Simulation summary

We ran PET-MAD-S 1.6+D3(BJ) (machine-learned potential) on a nanosheet of HfZr2TiS8 (P2, No. 3) (1 layer thick) and found that its cleavage energy is 0.38 J/m^2. When a nanosheet of W2S3Te (P2/m, No. 10) (1 layer thick) is calculated with HSE06+D3, the cleavage energy is 0.36 J/m^2. When a nanosheet of Pd2GeO6 (C2/m, No. 12) (1 layer thick) is calculated with r²SCAN+D3(BJ)-ATM, the cleavage energy is 0.29 J/m^2. We ran r²SCAN+D3(BJ) on a nanosheet of Ga4SeS3 (C2/m, No. 12) (1 layer thick) and found that its cleavage energy is 0.27 J/m^2. When a nanosheet of HfZr3S8 (R-3m, No. 166) (layer count 3) is calculated with rev-vdW-DF2, the cleavage energy is 0.32 J/m^2. We ran rVV10 on a nanosheet of MoSSe (R3m, No. 160) (layer count 4) and found that its cleavage energy is 0.49 J/m^2. We ran rVV10 on a sheet of NaAlP2Se6 (C2) (1 layer) and found that its cleavage energy is 0.30 J/m^2. When a nanosheet of Hf4ZrSe10 (C2/m, No. 12) (layer count 2) is calculated with CHGNet 0.3.0+D3(BJ) (machine-learned potential), the cleavage energy is 0.45 J/m^2. We ran rVV10 on a nanosheet of Hf3TiTe8 (R-3m, No. 166) (1 layer thick) and found that its cleavage energy is 0.38 J/m^2. We ran rVV10 on a sheet of BSe (Fmm2) (4 layers) and found that its cleavage energy is 0.36 J/m^2. We ran r²SCAN+D3(BJ)-ATM+SOC on a nanosheet of Mo3S2Se3Te (Cm, No. 8) (1 layer thick) and found that its cleavage energy is 0.34 J/m^2. We ran PET-OMAD-S+D3(BJ) (machine-learned potential) on a sheet of Hf2SSe3 (Pmn21) (1 layer) and found that its cleavage energy is 0.65 J/m^2. We ran rev-vdW-DF2 on a nanosheet of zirconium trisulfide (P2_1/m, No. 11) (1 layer thick) and found that its cleavage energy is 0.33 J/m^2. We ran HSE06+D3 on a nanosheet of Sb2AsSe2 (C2/m, No. 12) (1 layer thick) and found that its cleavage energy is 0.40 J/m^2. We ran HSE06+D3 on a nanosheet of Sb2SeTe2 (P2_1/m, No. 11) (layer count 2) and found that its cleavage energy is 0.25 J/m^2. When a nanosheet of platinum disulfide (Pbca, No. 61) (layer count 4) is calculated with SCAN+rVV10, the cleavage energy is 0.34 J/m^2. We ran PET-OMat-S+D3(BJ) (machine-learned potential) on a nanosheet of Sn2SSe3 (Pmn2_1, No. 31) (layer count 2) and found that its cleavage energy is 0.37 J/m^2. When a nanosheet of germanium selenide (R-3m, No. 166) (1 layer thick) is calculated with rVV10, the cleavage energy is 0.53 J/m^2. We ran r²SCAN+D3(BJ) on a nanosheet of ZrP2O6F2 (P-3m1, No. 164) (layer count 3) and found that its cleavage energy is 0.28 J/m^2. We ran r²SCAN+D3(BJ)-ATM on a nanosheet of PdNb2S4Se2 (C2/m, No. 12) (1 layer thick) and found that its cleavage energy is 0.33 J/m^2. We ran r²SCAN+rVV10 on a sheet of PdNb2S2Se4 (C2/m) (1 layer) and found that its cleavage energy is 0.38 J/m^2. When a sheet of TiSnS3Se (Pm) (2 layers) is calculated with PET-OMat-S+D3(BJ) (machine-learned potential), the cleavage energy is 0.40 J/m^2. When a sheet of Mg2Ga2S5 (P-3m1) (2 layers) is calculated with HSE06+D3, the cleavage energy is 0.22 J/m^2. When a sheet of HfSSe (C2/m) (1 layer) is calculated with r²SCAN+D3(BJ), the cleavage energy is 0.33 J/m^2. When a sheet of Ti2Sn3S4Se6 (Cm) (1 layer) is calculated with rVV10, the cleavage energy is 0.38 J/m^2. We ran PET-MAD-S 1.6+D3(BJ) (machine-learned potential) on a nanosheet of Hf3ZrS2Se6 (Pm, No. 6) (1 layer thick) and found that its cleavage energy is 0.33 J/m^2. When a nanosheet of CdI2-type hafnium diselenide (1 layer thick) is calculated with r²SCAN+D3(BJ), the cleavage energy is 0.34 J/m^2. We ran PET-OMat-S+D3(BJ) (machine-learned potential) on a nanosheet of HgVO3 (P-1, No. 2) (1 layer thick) (remark: doubtful: it relaxed to a cell whose proportions differ from the given one's by over 8%) and found that its cleavage energy is 0.80 J/m^2. When a nanosheet of CoPtSe4 (P2/m, No. 10) (layer count 2) is calculated with r²SCAN+rVV10, the cleavage energy is 0.72 J/m^2. We ran r²SCAN+D3(BJ) on a sheet of Li2ThBr6 (P-31m) (1 layer) and found that its cleavage energy is 0.18 J/m^2. When a sheet of TaPt2S3Se3 (Cm) (2 layers) is calculated with r²SCAN+D3(BJ), the cleavage energy is 0.45 J/m^2. We ran SevenNet-l3i5+D3(BJ) (machine-learned potential) on a sheet of ScOBr (Pmmn) (2 layers) and found that its cleavage energy is 0.22 J/m^2.